DFT results

Crystal & Symmetry & System & Theory & Remark & Result \\
\hline
c-In2O3 & - & Al_In-Mo_In, charge +1, spin 1, on the In site with 6 O at a mean 2.18 Å and the In site with 6 O at a mean 2.19 Å, about C1 symmetry, nucleus: Al with 6 O at 1.94 to 2.15 Å, part of the defect, 3.3 Å from the atom with the most spin & PBEsol on HSE06 geometries & not a gapped ground state in this method; the isotropic part lacks core polarization & isotropic ²⁷Al HFCC 18.4 MHz; ²⁷Al dipolar hyperfine coupling b (A∥ = a_iso + 2b) 0.78 MHz \\
P on Cl's site in free-standing monolayer BiOCl & - & - & HSE & a further charge may be stable & stable charge state at midgap Fermi level 2 e; most positive thermodynamically stable charge 2 e; lowest accessible stable charge state q -2 e \\
Fe ad-cluster of 3 atoms on Pt(111) & - & most stable structure located, not reacted with the substrate & RPBE & the same calculation in r2SCAN+rVV10 missed its lab check & average adatom–adatom binding energy per atom of the cluster, isolated-adatom reference (positive = attractive) -0.03 eV; energy to remove one atom from the cluster as an isolated adatom 0.05 eV; formation energy per atom relative to the bulk metal 0.41 eV; per-atom atomisation energy of the adsorbed cluster into gas-phase atoms, leaving the clean slab 3.86 eV \\
rhombohedrally stacked bilayer MoSi2N4 (AbBcBbA–BcCaCcB) & - & at 1 GPa vertical pressure, sites listed from the bottom up, capitals for anions & r2SCAN+rVV10 & not checked against measurements & interlayer distance between facing atomic planes 2.911 Å; potential step (top vacuum minus bottom vacuum) 159.4 mV; interlayer shear mode frequency in the rigid-layer approximation 20.7 1/cm; rigid-layer breathing mode frequency 39.1 1/cm; V_top − V_bottom (mean electrostatic potential at each layer's atoms) 154.9 mV; areal density of electrons transferred from the bottom to the top layer -3.32 ×10¹² cm⁻² \\
zinc-blende ZnS & F-43m & Pb on Zn's site, in its lowest form at each charge & HSE & not checked against measurements & formation energy change ΔE_form at the VBM for defect charge +2 and a -1.5% hydrostatic change in cell volume 161 meV; formation energy change ΔE_form at the VBM for defect charge +2 and a +1.5% hydrostatic change in cell volume -156 meV; ΔE_form (-2% biaxial strain, (001) plane, q = +2, EF at VBM) 285 meV; ΔE_form (+2% biaxial strain, (001) plane, q = +2, EF at VBM) 12 meV; formation energy relative to the unstrained crystal at -1% strain under [110] uniaxial stress, charge +2, Fermi energy at the valence band edge 128 meV; formation energy relative to the unstrained crystal at +1% strain under [110] uniaxial stress, charge +2, Fermi energy at the valence band edge 6 meV \\
wurtzite GaN & #186 & Al_Ga-Zn_Ga, charge 0, spin 1/2, about C1 symmetry, nucleus: Ga with 4 N at 1.93 to 1.96 Å, 1.95 Å from the atom with the most spin, the 2nd highest in isotropic coupling's size of 3 such & r2SCAN on HSE06 geometries & - & ⁶⁹Ga quadrupolar coupling constant CQ 10.9 MHz; N↑ − N↓ in the atom's Voronoi cell -0.005 electrons \\
CH3C(O)CHC(CH2)O elimination step Ir(CH3C(O)CHC(CH2)O)(acac)2* ⟶ Ir(acac)2* + CH3C(O)CHC(CH2)O* on an Ir(100) slab & - & acac: acetylacetonate & r2SCAN+rVV10//rev-vdW-DF2 & the same calculation in rev-vdW-DF2 missed its lab check; the barrier may be too low, as DFT didn't follow the whole path & activation energy (Ea) relative to the adsorbed reactant state 0.89 eV \\
4H-SiC with a nitrided SiO2 dielectric on its polar faces & - & Si atom (bonded to 2 O at 1.62 to 1.63 Å and 2 N at 1.67 to 1.92 Å; 2.5 Å from the defect's centre; 1.7 Å into the amorphous SiO2 from the interface at the Si face (0001) of 4H-SiC) at an O vacancy (charge +2; 3.9 Å into the amorphous SiO2 from the interface at the Si face (0001) of 4H-SiC) in a stack & PBEsol ΔSCF on HSE06 geometries & atoms' shifts narrowly missed their lab check; one small model of the interface; the frozen core made Si's shifts 12% too large in test molecules; includes this model's interface dipole & Si 2p final-state shift with respect to the mean line in the interior of pristine 4H-SiC 0.71 eV \\
gas-phase ion-pair formation e⁻ + NbCl5(NCMe) → NbCl5⁻ + MeCN⁺ + e⁻ & - & NCMe: acetonitrile & ωB97M-V//ωB97X-D3(BJ) & not checked against measurements & 0 K thermochemical threshold energy 9.19 eV \\
V_O near the a-La2O3/a-HfO2 interface & - & at a depth of 5.7 Å in amorphous La2O3 from interface 1, 4-fold coordinated by La & HSE & one site in one model; the defect moves or rebonds away from this site & integrated spin density in charge state +2 0.00 μ_B; d_min(La–La) across the vacancy, q = +2 3.53 Å \\
pristine MgO(100) & - & ordered monolayer of the alcohol C12H26O (R-OH → RO* + H*, R = dodecyl, H* on a surface anion), 2-molecule cell, 4.55 molecules/nm² & optB88-vdW on rev-vdW-DF2 geometries & this kind of calculation missed its lab check; such changes were mostly too negative; protons moved, so the layer isn't quite the equation's product & vacuum level shift ΔE_vac on coating, excluding band bending 0.03 eV \\
Ni(CO)4 on Al/Ni-terminated NiAl(110) in the presence of preadsorbed C2H5 (4.3 × 10¹⁴ cm⁻²) & - & simulation cell of 0.94 nm² in the surface plane & RPBE//rev-vdW-DF2 & the same calculation in rev-vdW-DF2 missed its lab check on clean surfaces; the layer rearranges into a higher form than its reference, and a lower one may exist & energy of adsorption (negative = exothermic) 1.53 eV; adsorption energy penalty vs. the clean surface (positive = weaker binding) 1.93 eV \\